DFT results

Task: estimate the r2SCAN result for the (103) face of Ga2Th [I41/amd, no. 141].
Answer: E_surf 1.41 J/m2

Task: estimate the derived from HSE06, and from the study of self-trapping (r2SCAN, with the carrier's self-interaction removed), with any spin-orbit correction result for Ga2GeO5 [Pnnm, no. 58].
Answer: calculated conduction band minimum relative to the small hole polaron level, with any spin-orbit correction to Eg 2.34 eV